Calculations on tetragonal Co1 Cr8 [I4/mmm, #139] with PBEsol yield a DOS near EF (about ±0.4 eV) of 1.046 states/eV per atom, a near-EF spin polarization of 7.44 % and a largest local magnetic moment (spin contribution) of 1.237 μB.
Calculations on Ta_V (q = 0) (5-fold site) in hexagonal Ge6 Ta3 V7 [P6̄2m, #189] (32 atoms/cell) with r²SCAN yield a DOS near EF (about ±0.4 eV) of 0.613 states/eV per atom.